{"compound": "GaN(10-10), with one OH on each top Ga and one H on each top N, after replacing 6.1 OH per nm² by Br", "system": "0.99 nm² cell", "method": "r²SCAN+rVV10", "remark": "from a provisional projection", "mean ICOHP of the intact back bonds to N before the modification (surface Ga bonded to 1 Br of the added atoms) [eV]": -5.52, "mean ICOHP of the intact back bonds to N after the modification (surface Ga bonded to 1 Br of the added atoms) [eV]": -5.42}
{"compound": "Cl-exchanged β-Si₃N₄(101̄0) (initially 4.5 NH₂ and 4.5 NH per nm², 1.5 NH₂ per nm² replaced by Cl)", "system": "1.32 nm² supercell", "method": "r²SCAN+rVV10", "remark": "from a provisional projection", "mean ICOHP of the intact back bonds to N before the modification (surface Si bonded to 1 Cl of the added atoms) [eV]": -8.15, "mean ICOHP of the intact back bonds to N after the modification (surface Si bonded to 1 Cl of the added atoms) [eV]": -8.24}